Q: What does HSE06+D3 give for a freestanding sheet of rhombohedral Bi2Se2Te in No. 160 (1 ML)?
A: The cleavage energy is 0.2 J/m^2.

Task: estimate the DFT-r2SCAN result for cubic InCoRhSc(110) surface in No. 216 (8.8 Å slab).
Answer: average DOS within approximately ±0.2 eV of the Fermi level 0.675 states/eV per atom

Task: estimate the DFT-r2SCAN result for Ni3Sn in Pmmn.
Answer: average DOS within approximately ±0.4 eV of the Fermi level 0.845 states/eV per atom

Task: estimate the PET-OMat-S (machine-learned potential) result for trigonal TiHf2Te6 in No. 162 (remark: doubtful: it includes the strain energy of another functional's geometry).
Answer: excess enthalpy over a mechanical mixture of P-3m1 TiTe2 and P-3m1 HfTe2 11.06 meV/atom

Task: estimate the r2SCAN+D3(BJ) result for rhombohedral Te3As4 in No. 166.
Answer: cell parameter a 3.984 Å and length of lattice vector c 39.17 Å

Task: estimate the vdW-DF-cx result for the (11-20) surface of Pt2Al3 in P-3m1 (8.4 Å film).
Answer: work function 4.7 eV

Q: What does DFT-r2SCAN give for tetragonal NiRhP(100) surface in No. 129 (3.5 Å slab)?
A: The surface formation energy is 1.7 J/m^2.

Q: What does DFT-PBEsol give for Mg2SSe in I-42d?
A: The calculated largest gap near EF is 2.824 eV and the calculated energy separation between the highest filled and lowest empty states is 2.824 eV.

Q: What does optB86b-vdW give for Cd substituting for Ge in GeS2 in I-42d (1 in 10)?
A: The net spin magnetization integrated over the cell is 1.931 μB and the highest spin moment of any atom is 0.195 μB.

Q: What does DFT-HSE06 give for a substitutional Na impurity at the Pd site in kotulskite (PdTe) in No. 194 (sublattice concentration 1/16) (remark: doubtful: it includes the strain energy of another functional's geometry)?
A: The substitution energy E_sub is 0.0 eV.

Task: estimate the DFT-r2SCAN result for cubic TaZrSrBaO6 in No. 216 (remark: doubtful: the cell and its end members may not have kept one structure).
Answer: excess enthalpy over a mechanical mixture of Fm-3m Ba2ZrTaO6 and Fm-3m Sr2ZrTaO6 3.520 meV/atom

Task: estimate the MS-B86bl result for a neutral Pd-site vacancy in tetragonal PdRh3Y4 in No. 123 (32 atoms/cell).
Answer: average DOS within approximately ±0.4 eV of the Fermi level 0.517 states/eV per atom

Task: estimate the DFT-r2SCAN result for tetragonal Rh3TiSc2 in No. 123.
Answer: formation energy from the elements -1.0 eV atom⁻¹

Q: What does DFT-HSE06 give for a substitutional Co impurity at the Zn site in hexagonal ZnTe in No. 181 (sublattice concentration 1/12) (remark: doubtful: it includes the strain energy of another functional's geometry)?
A: The substitution energy E_sub is 0.3 eV.

Q: What does DFT-r2SCAN give for a substitutional Zr impurity at the Ti site in δ′-Ti2N (sublattice concentration 1/20)?
A: The substitution energy E_sub is 0.4 eV.

Task: estimate the DFT-PBEsol result for a substitutional Cd impurity at the Pd site (next to 2 Mg, 4 Mn and 6 Pd) in monoclinic Pd5Mn2Mg in No. 12 (sublattice concentration 1/20) (remark: doubtful: it relaxed to a cell whose proportions differ from the given one's by over 8%).
Answer: average DOS within approximately ±0.4 eV of the Fermi level 0.483 states/eV per atom, DOS spin polarization near EF 0.69 %, net spin magnetization integrated over the cell 0.398 μB and highest spin moment of any atom 3.706 μB